Computed values

r2SCAN+rVV10 predicts that a surface Mo atom (bonded to O, H and 10 Mo; 1.2 Å below the adsorbate-free surface's top heavy atom) beside reacted Ta(NMe2)5 (split into C8H24N4Ta (on Mo and O) and C2H6N (on Mo)) on (110) surface of molybdenum with a 2×1 superstructure of oxygen in threefold hollows at half-monolayer coverage (adsorbed at a surface density of 0.89 × 10¹⁴ per cm²) (remark: other products may be lower) has a bond length Mo-O of 2.07 Å, a bond length Mo-H of 2.15 Å, a shortest bond length Mo-Mo of 2.61 Å and a longest bond length Mo-Mo of 3.17 Å.